When F1 N1 Ti1 (space group Pmmn) is calculated with a photodiode's simulation (drift-diffusion, with HSE06's gap and carriers and r²SCAN+rVV10's spectrum) (remark: for evenly absorbed light, since the calculation absorbs none), the photocurrent density at saturation is 4426.1 A/cm².